MnGa2S4, sheet, +2.25% biaxial strain in its plane by PBE (remark: doubtful) => work function φ 5.66 eV
SnSTe, sheet by PBEsol (remark: doubtful) => work function φ 5.48 eV